Simulation summary

With HSE06, we obtain for Zn vacancy in Zn3P2S8 (space group P-4n2) (site 2a at 0 0 0) (remark: further charges may be stable) a charge-state transition level (0/2-) referenced to the VBM of 0.89 eV and a charge-state transition level (0/2-) under the CBM of 2.56 eV.
With r2SCAN with HSE06 band edges, we obtain for interstitial Fe in ZrO2 (space group Pca21) (remark: further charges may be stable) a charge-state transition level (4+/3+) referenced to the VBM of 1.15 eV, a charge-state transition level (4+/3+) under the CBM of 4.35 eV, a charge-state transition level (3+/2+) referenced to the VBM of 2.14 eV, a charge-state transition level (3+/2+) under the CBM of 3.35 eV, a charge-state transition level (2+/+) referenced to the VBM of 2.87 eV and a charge-state transition level (2+/+) under the CBM of 2.62 eV.